[PBEsol on HSE06 geometries] 4H-SiC (P63mc), Cd on Si's site, 4H polytype, charge +1, spin 3/2, on the hexagonal site of Si, about C3v symmetry, nucleus: Si with 4 C at 1.86 to 1.88 Å, 1.86 Å from the atom with the most spin, mean of 3 alike, the higher in isotropic coupling's size of 2 such: net spin on the atom (in its Voronoi cell) = 0.012 electrons